Calculated properties

compound	symmetry	case	functional	remark	result
AbC BcA-stacked parallel CdBr₂ bilayer	-	atomic planes listed from the bottom, A/B/C for anions and a/b/c for cations	r²SCAN+rVV10	not checked against measurements	E − E(AbC AbC) -0.38 meV per unit cell
amorphous In-Ga oxide (In:Ga = 2:1)	-	O atom (neighbours Ga at 1.84 Å (which has 4 O), In at 2.06 Å (5 O), In at 2.10 Å (6 O)), defect-free, quenched sample 8, rearranged to a lower form, 1 eV broadening, energy scale calibrated to ZnO's measured peak	LAK with a full core hole on r²SCAN geometries	such values missed their lab check; a learned potential made the glass	X-ray absorption onset E_onset at the O K edge (0.25 Mb criterion) 531.77 eV; center of gravity of the O K-edge absorption from 528 to 548 eV 538.64 eV; energy of the 1st of 2 peaks in the oxygen K-edge X-ray absorption spectrum 533.4 eV; absorption peak position E_peak at the O K edge (peak 2 of 2) 537.8 eV
Si2CN4	Aea2	Al on C's site	r²SCAN with HSE06 band edges	the carriers may be the host's own; an unsure finite-size correction; a charge may not be stable; the host's gap may be too narrow; this method missed its lab check	(-/3-) CTL above the VBM 4.53 eV; (-/3-) CTL below the CBM 1.24 eV
monoclinic gallium(III) oxide	-	Ga vacancy defect adjacent to a S atom occupying an O lattice site (v_Ga–S_O), on an Ga site with 4 O neighbours (mean 1.84 Å) and an O site with 4 Ga neighbours (mean 2.01 Å), total moment 1 μB at q = +2 and 0 μB at q = +1, metastable geometry at q = +2 and +1	HSE06 + one-dimensional multiphonon theory	it has rearranged away from the named sites; one charge is never the lowest (negative U); the same atoms are lower as another defect; from an extrapolated curve; other routes probably dominate; such values missed their lab check badly, and real capture can be far faster	electron capture cross section by direct multiphonon emission at 300 K for the defect in charge state +2 2.2e-16 cm²; electron capture cross section by direct multiphonon emission at 150 K for the defect in charge state +2 7.4e-17 cm²; electron capture cross section by direct multiphonon emission at 450 K for the defect in charge state +2 6.3e-16 cm²; C_n (300 K, direct multiphonon capture, defect charge q = +2 before capture) 4.9e-09 cm³/s; apparent activation energy for thermally activated electron capture, from σ_n(T) near 300 K, capture at charge +2 0.06 eV
AlN(101̄0) with 1 ML NH₂ atop surface Al and 1 ML H atop surface N (one per site)	-	band of the rock of NH2 bonded to Al (the higher in wavenumber of 2 such; one mode per cell) at the reacting site after the step N-H* + Hf(NMe2)4 → N-Hf(NMe2)3* + HNMe2, cell covering 0.9 square nanometres	GGA-PBEsol	not checked against measurements; the product may have lower forms	IR intensity per cell with the field normal to the surface 11 km/mol
4H-silicon carbide	-	vanadium atom occupying a Si lattice site adjacent to a P atom occupying a C lattice site, 4H polytype, charge +1, spin 1/2, on the quasi-cubic site of C and the quasi-cubic site of Si, about Cs symmetry, nucleus: P with 3 Si at 2.17 Å and 1 V at 2.31 Å, part of the defect, 2.31 Å from the atom with the most spin	DD-PBE0 on HSE06 geometries	the isotropic part lacks core polarization	A_iso(³¹P) -72.2 MHz; anisotropic part of the ³¹P hyperfine tensor, (A∥ − a_iso)/2 -2.36 MHz
the reaction cyclo[CH(O)CH2CH2CHCHCH2CH2CH]* → cod* + O* on Rh(100)	-	cod: 1,5-cyclooctadiene	rev-vdW-DF2	-	O–C distance in the transition state, breaking bond 2.05 Å; magnitude of the imaginary frequency at the transition state in the rigid-slab approximation 368 cm⁻¹; net Bader charge of the adsorbate at the transition state -0.70 e; zero-point energy correction to the forward activation energy -0.05 eV
Si(100)-(2×1):H with one H per dimer atom	-	etch step (*Si)2(*SiH)Si• + BCl3(g) → (*Si)2(*SiH)SiCl + BCl2(g) (the dangling bond taking Cl from BCl3), computational cell spanning 1.18 nm² in the surface plane	r²SCAN+rVV10	its k-points omit Γ, so the gap may be too wide	E_LUMO of the reacted slab (E_vac = 0, any gas product removed) -3.78 eV
otherwise clean GaAs(110)	-	reaction CH3* + H* → CH4(g) (recombinative desorption) at two bonded surface atoms (Al-CH3 and As-H), 1.35 nm² cell	rev-vdW-DF2//r²SCAN+rVV10	r2SCAN+rVV10 missed its lab check on barriers; a higher saddle may lie on the way	activation energy 1.34 eV; E_a,rev (from adsorbed products) 1.49 eV
amorphous 1:4:1 indium-gallium-zinc oxide	-	O atom (bonded to 3 In and 1 Ga; 2.83 Å from the defect) at an O vacancy (charge 0; the missing O was bonded to 2 Ga; nearest metals Ga at 1.7 Å, Ga at 1.7 Å, Zn at 2.7 Å, Ga at 2.9 Å and Zn at 3.1 Å)	r²SCAN	not checked against measurements; a learned potential made the glass; with the core hole its sign may differ	initial-state O 1s core-level shift (CLS) from the mean O binding energy in the defect-free film -0.03 eV; change in the atom's initial-state O 1s binding energy on introducing the defect 0.03 eV
clean Ta(110)	-	surface Ta atom (bonded to H and 10 Ta; level with the adsorbate-free surface's top heavy atom; one of 2 alike) beside reacted SiH(NMe2)3 (split into C6H18N3Si (on Ta) and H (on Ta)), areal coverage of 0.81 per square nanometer	r²SCAN ΔSCF on r²SCAN+rVV10 geometries	its lab check passed, but had no case like this; other products may be lower	E_B(Ta 4f7/2) (E_F = 0, calibrated to one experimental line) 22.05 eV; binding energy offset of the tantalum 4f7/2 photoemission peak from the substrate's own peak 0.48 eV; initial-state part of BE(Ta 4f7/2) − BE(substrate Ta 4f7/2) 0.59 eV; ΔBE_final(Ta 4f7/2) vs. substrate peak -0.11 eV
amorphous phase of SnO₂	-	one H2 molecule	transition-state theory on r²SCAN on r²SCAN+rVV10 geometries	not checked against measurements; a learned potential made the glass; for the intact gas, which may also react with the glass; uncertain by an order of magnitude or more; a real film may be far more permeable; in some cells a lower path may be missing	log₁₀[P/(mol m⁻¹ s⁻¹ Pa⁻¹)] for the dilute gas at 25 °C, 5-cell median -51.5; log₁₀[P/(mol m⁻¹ s⁻¹ Pa⁻¹)] for the dilute gas at 200 °C, 5-cell median -37.6; log₁₀[P/(mol m⁻¹ s⁻¹ Pa⁻¹)] for the dilute gas at 400 °C, 5-cell median -30.6
H adatom on the Ru(101̄5) surface with an initial NH areal density of 8.9 nm⁻²	-	1.35 nm² of surface per periodic cell	RPBE//rev-vdW-DF2	the same calculation in rev-vdW-DF2 missed its lab check on clean surfaces	formation energy relative to H₂(g) -0.22 eV; change in adsorbate binding energy from the clean surface (positive = weakened, negative = strengthened) 0.30 eV
bilayer of α-In2Se3-type Al2Se3 (fourfold side down) in AbBcA BcCaB stacking	-	atomic planes listed from the bottom, A/B/C for anions and a/b/c for cations	r²SCAN+rVV10	not checked against measurements; rough, as the gap is nearly or fully closed	potential step (top vacuum minus bottom vacuum) -3815.3 mV; 2D electron density lost by the bottom layer to the top layer -1.68 ×10¹² cm⁻²
sinoite (disilicon dinitride oxide)	-	N vacancy defect (v_N), q = +3	r²SCAN	metastable, as the same atoms form a lower defect; a lower, rearranged state exists	O Bader charge (one atom, 2.9 Å from the defect center) -1.62 e; Si Bader charge (one atom, 3.2 Å from the defect center) 3.15 e; Si Bader charge (one atom, 3.3 Å from the defect center) 3.14 e; Si Bader charge (one atom, 3.5 Å from the defect center) 3.13 e; O Bader charge (one atom, 3.5 Å from the defect center) -1.63 e; N Bader charge (one atom, 4.5 Å from the defect center) -2.30 e
Ge(100)-(2×1):H (one H per dimer atom) with 1.6 O per nm² adsorbed	-	reaction H2O(g) → O(surface) + H2(g), simulation cell with a 1.28 nm² cross-section parallel to the surface	RPA@PBEsol//r²SCAN+rVV10	r2SCAN+rVV10 missed its lab check on metals; a rebuilt layer, which a real surface needn't reach	avg. reaction energy, zero to current coverage -0.13 eV